Computed values

Crystal; Space group; System; Functional; Remark; Result
VIrGa; P-62m; (10-10) surface, 6.2 Å film; r2SCAN meta-GGA; -; theoretical bandgap 0.0 eV
orthorhombic LiNiPO4; Cmcm, #63; point defect Sb_P, site fraction 1/6; r2SCAN meta-GGA; -; "cell spin magnetic moment 12 μB; largest local spin magnetic moment μ_spin 1.717 μB"
FeRhNi2; I4/mmm; -; r2SCAN meta-GGA; -; "unit cell dimension a 3.599 angstrom; c-axis length 7.331 angstrom"
(110)-oriented orthorhombic CoPt3Cu2 surface; Pmm2, #25; 8.7 Å thick film; DFT (PBEsol); -; "average nearest-neighbor distance 2.541 angstrom; slab thickness between the outermost nuclei 6.641 angstrom; minimum atomic pair distance r_min 2.423 angstrom"
hexagonal Mg14MnBi; P-6m2, #187; neutral point defect V_Mg (next to 2 Bi and 10 Mg), 32-atom cell, chemical potentials of the pure elements; DFT (PBEsol); -; E_form 0.6 eV
Li2HgSnTe4; I-42m; Cd substituting for Hg, 1 in 4; r2SCAN meta-GGA; -; energy of substitution -0.8 eV
NaHF2; Pnnm; (001) surface, 10.3 Å film; BLYP; doubtful: it includes the strain energy of another functional's geometry; surface formation energy 0.2 J/m2
MgLa2YO; P4/mmm; neutral Y-on-La antisite, 30-atom cell; r2SCAN meta-GGA; -; "average outward breathing displacement of the defect's nearest neighbours -0.190 angstrom; displacement d_max of the most displaced host atom 0.190 angstrom"
tetragonal Ti4MoIr3; I4/mmm, #139; neutral point defect V_Ir (site 1 of 2), 32 atoms per supercell; DFT (PBEsol); -; density of states within about 0.4 eV of the Fermi energy 0.581 states/eV per atom
tetragonal MnGaGe; P4/nmm, #129; point defect Ag_Mn, site fraction 1/8; MS0; -; "density of states within about 0.4 eV of the Fermi energy 0.430 states/eV per atom; spin polarization around the Fermi energy -22.47 %; largest local spin magnetic moment μ_spin 3.379 μB"
Sn3Ge4Si5; Cm; Sb substituting for Sn (next to 2 Ge, 1 Si and 1 Sn), 1 in 6; r2SCAN meta-GGA; -; density of states within about 0.4 eV of the Fermi energy 0.203 states/eV per atom
rhombohedral Pt2Ni3; R-3m, #166; point defect Pd_Pt, site fraction 1/14; r2SCAN meta-GGA; -; energy of substitution 0.1 eV
orthorhombic Cs2SnBrI3; Immm, #71; -; r2SCAN+D3(BJ); -; effective mass of electrons 0.15 m0
(001)-oriented orthorhombic SrMg2Pt surface; Cmcm, #63; 8.1 Å thick film; vdW-DF-C09; doubtful: it includes the strain energy of another functional's geometry; surface formation energy 1.0 J/m2
(100)-oriented tetragonal In3BiTe4 surface; I4/mmm, #139; 15.6 Å thick film; DFT-LDA; doubtful: it includes the strain energy of another functional's geometry; surface formation energy 0.4 J/m2
Ta4Pt4Si3Ge; Pm; -; HSE06 hybrid DFT; -; average volume per atom 15 Å3/atom
Ta8Zn; -; (110)-oriented film, film thickness ~14 Å; vdW-DF3-opt2; -; theoretical bandgap 0.0 eV
rhombohedral ZnAlSbTe; R3m, #160; -; TM; -; m_h* (harmonic average over directions) 0.213 m0
monoclinic Cu2CdGeS3Se; Cm, #8; point defect Na_Cd, site fraction 1/4; DFT-LDA; doubtful: it includes the strain energy of another functional's geometry; energy of substitution -0.5 eV
monoclinic Mg4PdAg2Sn; C2/m, #12; -; DFT (PBEsol); -; "unit cell dimension a 8.049 angstrom; lattice parameter b 4.681 angstrom; c-axis length 8.209 angstrom; mass per unit volume 6.098 g/cm3; average nearest-neighbor distance 2.746 angstrom; average distance from Sn to its 14 nearest neighbors 3.133 angstrom"
Ba2TaAs3; -; (100)-oriented film, about 13 Å thick, orientation given in the ordered crystal's axes, with bismuth in place of the outermost arsenic; DFT (PBEsol); -; "average nearest-neighbor distance 2.827 angstrom; height difference Δz between the highest and lowest atoms 11.47 angstrom; nearest-neighbor distance between a substituted site and the rest of the film 2.952 angstrom"
orthorhombic VCr3; Cmcm, #63; -; DFT-LDA; -; theoretical bandgap 0.0 eV
triclinic Cu4MoW3O14; P1, #1; -; DFT (PBEsol); -; "m_h* (harmonic average over directions) 1.750 m0; Hill shear modulus 24.72 GPa; Young's modulus E in the Hill approximation 66.89 GPa; highest phonon frequency at q = 0 for the cell used in the calculation 942.0 cm-1; ΔH_mix relative to Cu2Mo2O7 (P-1) and Cu2W2O7 (P-1) -2.571 meV per atom; Poisson's ratio ν_H in the Hill approximation 0.353"
(110)-oriented cubic Sr2Ir surface; Fm-3m, #225; 12.6 Å thick film; r2SCAN meta-GGA; -; E_vac − E_F 2.8 eV
(100)-oriented orthorhombic Rh3Ga surface; Pmmn, #59; 4.4 Å thick film; HSE06 hybrid DFT; doubtful; density of states within about 0.2 eV of the Fermi energy 0.446 states/eV per atom
rhombohedral Ti2Co3Ni; R-3m, #166; -; HSE06 hybrid DFT; doubtful: the cells may be in different spin or electronic states, so their differences needn't come from the stated change; density of states within about 0.4 eV of the Fermi energy 0.879 states/eV per atom
(11-20)-oriented rhombohedral In4AlN3P2 surface; R3m, #160; 3.7 Å thick film; HSE06 hybrid DFT; -; theoretical E_g (direct) 2.449 eV
trigonal Nb2Si3C5; P3m1, #156; point defect Ge_C (site 3 of 5), site fraction 1/20; DFT (PBEsol); -; energy of substitution 2.4 eV
(001)-oriented orthorhombic CaRhSn2 surface; Cmcm, #63; 7.5 Å thick film; MACE-MPA-0 (machine-learned potential); -; surface formation energy 0.8 J/m2
tetragonal La5PSb4; I4/mmm, #139; -; DFT (PBEsol); -; "elastic tensor component C33 149.7 GPa; elastic tensor component C44 19.60 GPa; Poisson's ratio ν_H in the Hill approximation 0.267; speed of sound (longitudinal, polycrystalline) 4.073 km/s; aggregate shear-wave velocity V_S 2.297 km/s; elastic Debye temperature θ_D 239.0 K"
orthorhombic BaSrAl4S4Se4; C222, #21; -; PET-OMAD-S+D3(BJ) (machine-learned potential); -; formation energy from the elements -1.4 eV per atom
(11-20)-oriented trigonal Ta2NbWC2 surface; P3m1, #156; 6.2 Å thick film; DFT (PBEsol); -; E_vac − E_F 3.8 eV